Computed values

r2SCAN predicts that AlInZnO₄ in Cmcm, No. 63 has a V/N of 11.5 A^3/atom.